compound & space group & case & lab value & functional & remark & electron affinity [eV] \\
\hline
zinc blende Si0.5Ge0.5 (110) surface & - & film thickness: 17.8 Å, termination: H & - & r2SCAN & - & 3.48 \\
cadmium germanium nitride & - & (11-20)-cut slab, thickness t ≈ 8 Å (ordered-cell indices), Hg substitution at the outermost Cd sites & - & PBEsol & - & 5.10 \\
LiSi2N3 (110) surface & #36 & slab thickness = 4.6 Å & - & HSE06@PBE & - & 1.60 \\
ordered Ga0.5Al0.5N (010) surface & #26 & slab thickness = 5.4 Å & - & PBE & - & 3.47 \\
GeSn2N4 (010) surface & #11 & slab thickness = 8.3 Å & - & PBEsol & - & 5.60 \\
lanthanum yttrium oxide (11-20) surface & #164 & slab thickness = 5.6 Å & - & r2SCAN & doubtful: the cell's symmetry or starting geometry may have kept it from a lower structure & 1.12 \\
ordered Hf0.5Zr0.5S2 & #10 & isolated sheet, layer count 3 & - & PBE0+D3(BJ) & - & 4.85 \\
AlGaTeSe & - & sheet & - & PBEsol & doubtful & 3.79 \\
Bi2Te2Se & #160 & isolated sheet, 1 ML & - & HSE06@PBE & doubtful & 4.02 \\
ordered GaP0.25As0.75 (11-20) surface & #160 & slab thickness = 6.0 Å & - & PBEsol & - & 4.72 \\
SrCaPBr (110) surface & #123 & slab thickness = 12.3 Å & - & HSE06 & - & 2.47 \\
Ga4TeS3 & - & sheet & - & r2SCAN & doubtful & 3.96 \\
wurtzite aluminum phosphide (10-10) surface & #186 & slab thickness = 6.7 Å & - & HSE06@PBE & - & 3.70 \\
MoSTe & #164 & isolated sheet, 1 ML & - & optB86b-vdW & doubtful & 3.45 \\
BaBi2O4 & - & isolated sheet & - & PBE & - & 1.87 \\
Sc2CSe (11-20) surface & #160 & slab thickness = 11.4 Å & - & PBE & - & 2.42 \\
Ba2SnPbO6 & - & (100)-cut slab, t ≈ 9 Å, outermost O atoms replaced with S & - & HSEsol & - & 6.28 \\
La4Y2O9 (001) surface & #12 & slab thickness = 8.8 Å & - & WC & - & 0.78 \\
wurtzite zinc telluride (10-10) surface & - & slab thickness = 14.8 Å & ZnTe (cubic, F-43m): electron affinity = 3.5 eV & PBE & - & 3.74 \\
chalcopyrite silver indium telluride (110) surface & - & slab thickness = 4.5 Å & - & HSE06@PBE & - & 3.56 \\
CdHgZnSe3 (11-20) surface & #156 & slab thickness = 8.6 Å & - & HSE06 & - & 4.26 \\
tin disulfide (110) surface & #122 & slab thickness = 13.6 Å & SnS2 (P-3m1): electron affinity = 4.16 eV (single crystal, 300 K, slight surface contamination, possible band bending, XPS and IPES) & MS2 & - & 4.79 \\
B1 lead sulfide (110) surface & - & slab thickness = 4.2 Å & PbS (Fm-3m): electron affinity = 4.6 eV (300 K) & SCAN & - & 3.06 \\
tin monosulfide (010) surface & #62 & slab thickness = 4.0 Å & SnS (Pnma): electron affinity = 3.65 eV (single crystal, 300 K, XPS and IPES) & PBE & - & 3.89 \\
Sb2S3 & C2/m & sheet, 2 layers & - & RPBE+D3 & - & 4.58 \\
CdZnAsI & R3m & (11-20) surface, 4.4 Å film & - & PBEsol & - & 3.29 \\
SrCaSbI (110) surface & #123 & slab thickness = 6.6 Å & - & r2SCAN+D3(BJ) & - & 2.82 \\
Bi2InSbTe6 & - & isolated sheet & - & HSE06@PBE & doubtful & 4.59 \\
Na3Ag2Cl5 (100) surface & #12 & slab thickness = 5.7 Å & - & PBE & - & 3.85 \\
Na2Te & Fm-3m & (311) surface, 8.7 Å film & - & PBE & - & 2.53 \\
Ga2AlAsSb2 (11-20) surface & #156 & slab thickness = 6.4 Å & - & PBEsol & - & 4.83 \\
ilmenite-type ZnTiO3 & R-3 & (11-20) surface, 7.6 Å film & - & PBE & - & 3.97 \\